- rutile TiO2 (P42/mnm), Cr on Ti's site, net spin 2 μB at charge 0 and 3 μB at charge -1: r2SCAN meta-GGA (remark: depends on the cell's size; the host also self-traps holes; such barriers missed their lab check, and real ones can be far lower) classical capture barrier from the configuration-coordinate curves (hole capture at charge -1) 0.00 eV, Marcus capture barrier (hole capture at charge -1) 0.00 eV
- 4H-SiC (P63mc), Ru on Si's site, on the hexagonal site of Si, net spin 1 μB at charge +1 and 0 μB at charge 0: HISS (remark: such barriers missed their lab check, and real ones can be far lower) classical capture barrier from the configuration-coordinate curves (hole capture at charge 0) 0.41 eV, Marcus capture barrier (hole capture at charge 0) 0.38 eV
- diamond cubic silicon (#227), substitutional bismuth atom adjacent to carbon in an interstitial position, net spin 1 μB at charge 0 and 0 μB at charge -1: r2SCAN meta-GGA (remark: from an extrapolated curve; such barriers missed their lab check, and real ones can be far lower) classical capture barrier from the configuration-coordinate curves (hole capture at charge -1) 1.02 eV
- monoclinic gallium oxide, selenium dopant on an oxygen site, on the O site with 3 Ga neighbours at a mean 1.91 Å, net spin 0 μB at charge +4 and 1 μB at charge +3, in a metastable form at charge +4: HSE06 hybrid DFT (remark: it has rearranged away from the named sites; one charge is never the lowest (negative U); an unsure charge correction; the carrier changes its orbital on the way; from an extrapolated curve; such barriers missed their lab check, and real ones can be far lower) classical capture barrier from the configuration-coordinate curves (electron capture at charge +4) 0.07 eV
- HfO2 (Pca21), Sc on Hf's site, net spin 2 μB at charge +1 and 1 μB at charge 0: HISS (remark: the same atoms are lower as another defect; such barriers missed their lab check, and real ones can be far lower) classical capture barrier from the configuration-coordinate curves (hole capture at charge 0) 0.02 eV, Marcus capture barrier (hole capture at charge 0) 0.02 eV
- α-gallium nitride, tantalum in an interstitial position, net spin 0 μB at charge +3 and 1 μB at charge +2: DD-r2SCAN (remark: the same atoms are lower as another defect; from an extrapolated curve; such barriers missed their lab check, and real ones can be far lower) classical capture barrier from the configuration-coordinate curves (electron capture at charge +3) 0.22 eV
- bixbyite indium oxide, zinc dopant on an indium site adjacent to an indium vacancy, on the In site with 6 O neighbours at a mean 2.18 Å and the In site with 6 O neighbours at a mean 2.19 Å, net spin 3 μB at charge +1 and 2 μB at charge 0: HISS (remark: the same atoms are lower as another defect; the spin is unsure; such barriers missed their lab check, and real ones can be far lower) classical capture barrier from the configuration-coordinate curves (electron capture at charge +1) 0.20 eV, Marcus capture barrier (electron capture at charge +1) 0.22 eV
- 2H-aluminum nitride, arsenic dopant on an aluminum site, net spin 0 μB at charge 0 and 1 μB at charge -1: HISS (remark: one charge is never the lowest (negative U); the carrier changes its orbital on the way; from an extrapolated curve; such barriers missed their lab check, and real ones can be far lower) classical capture barrier from the configuration-coordinate curves (electron capture at charge 0) 0.02 eV
- InGaZnO4 (P2/m), N on O's site next to a vacancy of Zn, with its cations ordered, on the O site with 2 Ga + 2 Zn neighbours at a mean 1.99 Å, net spin 1 μB at charge +2 and 2 μB at charge +1, in a metastable form at charge +2: HSE06 hybrid DFT (remark: the same atoms are lower as another defect; the carrier changes its orbital on the way; from an extrapolated curve; such barriers missed their lab check, and real ones can be far lower) classical capture barrier from the configuration-coordinate curves (hole capture at charge +1) 0.02 eV